CaInAlF6 (P312) by DFT-PBEsol => ΘD (elastic) 233.5 K